Simulation summary

CoNi5Cu4 [P4/mmm], (110) surface, 7.0 Å film
functional: GGA-PBEsol
WF: 4.94 eV

tetragonal Zr2PdAu3 [P4mm, tetragonal], nickel dopant on a palladium site (Ni_{Pd}), 1 in every 4 substituted
functional: HSE06 hybrid DFT
average DOS within approximately ±0.4 eV of the Fermi level: 0.273 states/eV per atom

Mg2Pb3S3Se2 [R3m], (11-20) surface, 4.0 Å film
functional: AM05
VBM depth below vacuum: 5.09 eV

rhombohedral La8Rh3Co [R-3m, rhombohedral], zirconium dopant on a lanthanum site (Zr_{La}) (next to 3 Rh), 1 in every 16 substituted
functional: PET-OMat-S (machine-learned potential)
substitution energy: 0.75 eV